{"formula": "AlMe2Cl adsorbed on fluorinated rutile SnO2(110), with 4.7 terminal F and 4.7 bridging F per nm²", "case": "coverage 0.78 per nm², reacted: its Al on 2 F, rearranged, and in the adsorbate 1 Al-C bond opened and 1 C-C bond formed", "xc": "r2SCAN+rVV10", "remark": "electrons probably enter the slab's conduction band, so it's sensitive to the cell and method", "non-local van der Waals contribution to the adsorption energy [eV]": -0.29}